polar orthorhombic (Pca21) HfO2 with Al on 6.25% of the cation sites and compensating vacancies on 1.56% of the O sites, (111) film at -2% biaxial strain, one quasi-random Hf30Al2O63 cell; r2SCAN+rVV10 (remark: the polar phase is strongly distorted); mean Bader charge of Al 2.59 e; mean Bader charge of Hf 2.72 e; mean Bader charge of O -1.38 e
amorphous SiO2 surface bearing 4.1 OH groups per nm², reaction C4H10O3P* + H2O → BuPO3H2 + OH* at a full inhibitor layer of butylphosphonic acid (bound by BuPO3H2 + OH* → PC4H10O3* + H2O; 3.4 per nm²), 1.45 nm² cell, gas at 10 Pa; transition-state theory on ωB97M-V//r2SCAN+rVV10 (remark: r2SCAN+rVV10 missed its lab check on layers' densities and losses; one patch of a glass that a learned potential made; the saddle covers only part of the step; the slab has a lower form; the top comes before the co-reactant splits); Arrhenius activation energy of the reaction from the adsorbed state (250 °C) 1.37 eV; log10 of the rate constant of the reaction from the adsorbed state in s⁻¹ (250 °C) -0.4; log10 of the reverse rate constant in s⁻¹ (250 °C) 3.6; log10 of the reaction probability per collision (250 °C) -9.6
tungstenite (tungsten disulphide) [P63/mmc, hexagonal], interstitial Fe atom; r2SCAN+rVV10 with HSE06 band edges (remark: a lower state may be missing; less sure for a partly filled d or f shell; a charge may not be stable); transition level above valence band (0/-1) 1.38 eV; transition level below conduction band (0/-1) 0.20 eV; transition level above valence band (-1/-2) 1.47 eV; transition level below conduction band (-1/-2) 0.11 eV
NH3-promoted aqueous hydrolysis of the Si–H bond in a SiH(SiH3)2-H cluster representing silicon, 3 further explicit waters, etchant at 1 mol/L, associative path; ωB97M-V/SMD//B3LYP-D4 (remark: this method missed its lab check); Gibbs energy barrier at 25 °C (largest rise from the reactants or any minimum reached first) 94.4 kJ/mol; log10 of the Eyring rate per bond in s⁻¹ (25 °C, 1 mol/L of etchant) -3.7; log10 of the second-order Eyring rate constant per bond in L mol⁻¹ s⁻¹ (25 °C, dilute limit) -3.7
single Ir atom on freestanding pristine hexagonal bilayer SiO2, at the transition state for passing through; r2SCAN+rVV10 (remark: the top is a crossing of two electronic states); distance from the sheet's mid-plane 2.47 Å; Bader charge of Ir 0.00 e; Hirshfeld moment of Ir 0.97 μB; net spin moment 1 μB; shortest Ir-O distance 2.46 Å; shortest Ir-Si distance 3.11 Å
reaction SiI* → I* + Si* on Si/Ti-terminated C54-TiSi2(131) (axes a < b < c); harmonic transition-state theory on rev-vdW-DF2 (remark: this method missed its lab check on barriers); log10 of the backward rate constant in s⁻¹ (300 °C, per site at unit coverages) 0.3
orthorhombic zirconium monosilicide [Cmcm, orthorhombic], Zr-site vacancy; r2SCAN + dilute-defect thermodynamics (remark: this method missed its lab check on diffusion in compounds); effective (Arrhenius) formation energy at 300 °C (stoichiometric crystal) 2.27 eV; effective (Arrhenius) formation energy at 300 °C (0.2 at.% excess Si) 0.63 eV; effective (Arrhenius) formation energy at 300 °C (0.2 at.% excess Zr) 4.55 eV
substitutional Bi on the O site in freestanding BiOCl monolayer; r2SCAN+rVV10 (remark: the same atoms are lower as another defect; not checked against measurements); formation energy when neutral (from solid Bi and O2 gas) 7.81 eV
fluorinated monoclinic HfO2(-111) surface with 18.3 F atoms per nm², one impact of a neutral 15 eV Ar atom, incident along the normal, aimed at a point 0.1 Å from the highest Hf atom, on a line that passes 0.54 Å from F 1.8 Å above the top and 0.10 Å from Hf at the top, slab at 0 K; r2SCAN molecular dynamics (remark: not checked against measurements; one trajectory, not a mean); exit angle of the reflected Ar (from the normal) 35 degrees; scattering angle of the reflected Ar (from its incident direction) 145 degrees
β-Ga2O3 [C2/m], Si on Ga's site, tetrahedral Ga site, charge +1, no free-carrier scattering, 1e20 defects/cm³; r2SCAN + T-matrix and Boltzmann transport (remark: this method missed its lab check on dopants that give free carriers; the defect's scattering is probably a little low); mean phonon-defect scattering rate from the force-constant change alone (1.5 THz) 1.3 ns⁻¹; mean phonon-defect scattering rate from the force-constant change alone (2 THz) 11 ns⁻¹; mean phonon-defect scattering rate from the force-constant change alone (3 THz) 48 ns⁻¹; mean phonon-defect scattering rate from the force-constant change alone (4 THz) 54 ns⁻¹; mean phonon-defect scattering rate from the force-constant change alone (6 THz) 47 ns⁻¹
surface step CH3C(C)C(CH3)CO* + O* → CH2C(C)C(CH3)CO* + OH* on the (10-15) face of ruthenium; optB88-vdW//rev-vdW-DF2 (remark: not checked against measurements); reaction energy (each species adsorbed separately) -0.13 eV
the (20-21)[1-210] symmetric tilt grain boundary in hcp Zr; r2SCAN meta-GGA; shortest Zr-Zr distance 2.96 Å
isolated neutral Ni–Re atom pair, lowest electronic state found, positive if the Re end is positive; scalar-relativistic r2SCAN; dipole moment (0.35 Å apart) -2.81 D; dipole moment (0.4 Å apart) 0.38 D; dipole moment (0.45 Å apart) 1.11 D; dipole moment (0.5 Å apart) 1.63 D; dipole moment (0.6 Å apart) 4.79 D; dipole moment (0.7 Å apart) 1.85 D
gas-phase dissociative electron attachment e⁻ + InH2(OiPr) → InH(OiPr)⁻ + H; CCSD(T)//ωB97X-D3(BJ) (remark: not checked against measurements); thermochemical threshold energy at 0 K 1.02 eV
Ta(110) with 25% of its top-layer atoms replaced by Bi; r2SCAN+rVV10 (remark: the added element's arrangement is assumed); d-band centre of top-layer Ta relative to the Fermi level 1.09 eV
a C dangling bond (backed by three C, a C on a Si site of the top layer) near the interface of SiO2 on the polar faces of 4H-SiC (model 4), 0.9 Å into the 4H-SiC from interface 1, the Si face, (0001), of 4H-SiC against SiO2, total charge 0, reaction: C• + H2S → C-SH + H; HSE06 + transition-state theory with a kT/h prefactor (remark: one path at one site in one model; the released atom ends up bonded, not free; not checked against measurements); log10 of the zero-point-corrected forward rate per second (at 125 °C) 2.4; log10 of the zero-point-corrected forward rate per second (at 400 °C) 6.9; log10 of the zero-point-corrected reverse rate per second (at 125 °C) -14.2; log10 of the zero-point-corrected reverse rate per second (at 400 °C) -2.9